* NbNpBa2O6 (space group C2/m, no. 12): r2SCAN meta-GGA Np-site μ_spin magnitude (incl. SOC) 2.98 μ_B, Nb-site μ_spin magnitude (incl. SOC) 0.17 μ_B, total spin magnetic moment with spin-orbit coupling 3.86 μB per formula unit
* IrTaB (space group Pmma, no. 51): r2SCAN meta-GGA DOS at the Fermi level (SOC included) 0.33 per eV per atom, cohesive energy with SOC 7.38 eV per atom
* glaucochroite (MnCaSiO4): r²SCAN+U net spin moment 0.00 μ_B/atom
* InCu5La12 (space group Immm, no. 71): r2SCAN meta-GGA 5d-projected local density of states at the Fermi level per eV per lanthanum atom 1.13, 4f-projected local density of states at the Fermi level per eV per lanthanum atom 0.11, 3d-projected local density of states at the Fermi level per eV per copper atom 0.13, 5s-projected local density of states at the Fermi level per eV per indium atom 0.021, 5p-projected local density of states at the Fermi level per eV per indium atom 0.53